First-principles data

Within r2SCAN meta-GGA, Ca3AuSn3 (space group C2/m) is found to have a calculated bandgap of 0.00 eV. Within r2SCAN meta-GGA, Ga10CoLa2 (space group I4/mmm, no. 139) is found to have a calculated bandgap of 0.00 eV. Ag2ClF (space group Cmce, no. 64) was studied in HSE06 hybrid DFT, where its calculated bandgap equals 2.26 eV. Within HSE06 hybrid DFT, Cu2Ti3NbP6O24 (space group R3, no. 146) is found to have a calculated bandgap of 1.17 eV.